DFT results

At the PBEsol level, the band of the symmetric Si-H stretch of SiH2 bonded to Si (one mode per cell) at the reacting site after the step Si2H6(g) → Si2H5* + H* (at the two atoms of one dimer (bare Si and bare Si)) on clean (2 × 1) Si(001) surface (cell area 2.4 nm²) (remark: the product may have lower forms) shows a mean bond distance of the stretching bonds of 1.504 Å.
According to rev-vdW-DF2, the band of the C-H stretch of CH2 bonded to C and N (the lower in wavenumber of 2 such; 4 modes per cell) at the reacting site after the step N-H* + Hf(NEtMe)4 → N-Hf(NEtMe)3* + HNEtMe on β-Si₃N₄(0001) covered with NH₂ (6.0 nm⁻²) and NH (6.0 nm⁻²) (cell area 1.5 nm²) (remark: the product may have lower forms) has a mean bond distance of the stretching bonds of 1.117 Å.
At the r2SCAN+rVV10 level, the band of the antisymmetric C-H stretch of CH3 bonded to N (the 2nd highest in wavenumber of 3 such; one mode per cell) at the reacting site after the step O-H* + Mo(NtBu)2(NMe2)2 → O-Mo(NtBu)2(NMe2)* + HNMe2 on α-cristobalite SiO2(101) with 4.9 single silanols per nm² (1.6 nm² cell) (remark: the product may have lower forms) shows a mean bond distance of the stretching bonds of 1.094 Å and a bond-parallel Cartesian force constant k∥ between the two bonded atoms of 29.6 eV/Å².
At the r2SCAN+rVV10 level, the band of the antisymmetric Si-H stretch of SiH3 bonded to Ge (2 modes per cell) at the reacting site after the step SiH4(g) → SiH3* + H* (at two bonded surface atoms (bare Ge and bare Ge)) on otherwise H-saturated Ge(110) surface (cell area 1.4 nm²) (remark: the product may have lower forms) shows a mean bond distance of the stretching bonds of 1.483 Å and a bond-parallel Cartesian force constant k∥ between the two bonded atoms of 16.8 eV/Å².
According to r2SCAN+rVV10, the band of the antisymmetric Si-O stretch of O bonded to two Si (one mode per cell) at the reacting site after the step O-H* + SiMe3(NMe2) → O-SiMe3* + HNMe2 on OH-terminated 4H-SiC(0001) (one OH per surface Si atom) (cell area 1.0 nm²) (remark: an idealized termination; the product may have lower forms) has a mean bond distance of the stretching bonds of 1.650 Å, a bond-parallel Cartesian force constant k∥ between the two bonded atoms of 21.4 eV/Å² and a relative weight of the specified vibration in the band of 78 %.
At the PBEsol level, the band of the antisymmetric Al-N stretch of NH bonded to three Al (mixed with the skeletal bend at NH bonded to three Al; one mode per cell) at the reacting site after the step N-H* + HfCl4 → N-HfCl3* + HCl on AlN(101̄0) slab with a single H adsorbed on every top-layer N and a single NH₂ on every top-layer Al (cell area 0.9 nm²) (remark: the product may have lower forms) shows a mean bond distance of the stretching bonds of 1.880 Å.
At the rev-vdW-DF2 level, the band of the O-H stretch of OH bonded to two Al (one mode per cell) at the reacting site after the step O-H* + Hf(MeCp)2Me(OMe) → O-Hf(MeCp)2(OMe)* + CH4 on OH-terminated α-Al₂O₃(0001) with 15.3 bridging OH nm⁻² (cell area 1.4 nm²) (remark: the product may have lower forms) shows a mean bond distance of the stretching bonds of 0.972 Å.
At the rev-vdW-DF2 level, the band of the O-H stretch of OH bonded to three Zn (6 modes per cell) on hydroxylated wz-ZnO(0001) with 5.6 OH per nm² in bridging positions (cell area 1.1 nm²) (remark: the slab has an unscreened polarization field) shows a mean bond distance of the stretching bonds of 0.972 Å.
At the rev-vdW-DF2 level, the band of the antisymmetric Ga-N stretch of NH bonded to three Ga (mixed with the skeletal bend at NH bonded to three Ga; skeletal bend at Ga bonded to F and three N; 11 modes per cell) on GaN(10-10), with one F on each top Ga and one H on each top N (cell area 1.0 nm²) shows a mean bond distance of the stretching bonds of 1.947 Å.
At the PBEsol level, the band of the antisymmetric C-H stretch of CH3 bonded to N (the lower in wavenumber of 2 such; 4 modes per cell) at the reacting site after the step Hf(NMe2)4 → Hf(NMe2)3* + NMe2* on bare Ru(0001) (1.0 nm² cell) (remark: the product may have lower forms) shows a mean bond distance of the stretching bonds of 1.114 Å.